DFT results

Within r²SCAN, Co_V in Al1 F9 V2 [P-3m1, No. 164] (1 in 6) is found to have a cell parameter a of 5.331 Å, a lattice parameter c of 6.531 Å and an atomic volume change ΔΩ/Ω0 of -0.559 %.
Within PBEsol, a (101)-oriented film of As2 Ta1 (about 10 Å thick) is found to have a computed band gap Eg of 0.00 eV.
The (001) face of Ag2 Sr1 Te2 [C2/c, No. 15] (13.5 Å film) was studied in LDA, where its ionization potential equals 4.63 eV.
Within HSE06, the (110) surface of Rh2CoSe6 [C2/m] (7.2 Å film) is found to have a density of states within about 0.2 eV of the Fermi energy of 0.273 states/eV per atom.
Within r2SCAN+SOC, Va_Sb⁰ (next to 10 Ti) in Sb5 Ti10 V1 [C2, No. 5] (32-atom cell) is found to have a density of states within about 0.4 eV of the Fermi energy of 0.956 states/eV per atom.
Within PBEsol, the (311) face of Ba1 Bi3 [Pm-3m, No. 221] (4.6 Å film) is found to have a density of states within about 0.2 eV of the Fermi energy of 0.577 states/eV per atom.
Within r2SCAN+rVV10, Fe4 Nb5 Si4 [I4/m, No. 87] is found to have a density of states within about 0.4 eV of the Fermi energy of 0.632 states/eV per atom.
Within HSEsol, Biᵢ⁰ in Bi1 Co1 Cu1 Sn1 [P3m1, No. 156] (36-atom cell) is found to have a density of states within about 0.4 eV of the Fermi energy of 0.380 states/eV per atom.
The (100) face of Mg5 Zn4 [I4/mmm, No. 139] (13.1 Å film) was studied in LDA (remark: doubtful: it includes the strain energy of another functional's geometry), where its γ_surf equals 0.78 J/m2.
Within EV93, the (010) face of Ag1 Sr4 [Fdd2, No. 43] (7.5 Å film) is found to have a work function φ of 2.30 eV.
La_Y in Ge3 In1 Pd4 Y2 [C222, No. 21] (1 in 6) was studied in HSE06, where its substitutional energy equals -0.29 eV.
The (100) face of Ca1 Ni1 O3 [I4/mcm, No. 140] (7.6 Å film) was studied in HSE06 (remark: doubtful: it includes the strain energy of another functional's geometry), where its γ_surf equals 0.79 J/m2.
Within PBEsol, Zn_Cu in infinite-layer SrCuO₂ [P4/mmm, No. 123] (1 in 8) is found to have a density of states within about 0.4 eV of the Fermi energy of 0.160 states/eV per atom.
Within PBEsol, HgZn3STe3 [P3m1] is found to have a single-crystal elastic constant C44 of 17.21 GPa, a Hill-averaged Poisson ratio of 0.329, an isotropic aggregate VP of 3.511 km/s, a transverse sound velocity vt of the polycrystalline aggregate of 1.773 km/s and a ΘD (elastic) of 196.8 K.
Within PBEsol, Ni substituting for Fe (site 2 of 3) in Fe3Co [C2/m] (1 in 24) is found to have a substitutional energy of 0.37 eV.
ScInSe2 [R3m] was studied in HSE06, where its computed minimum vertical band gap equals 1.859 eV.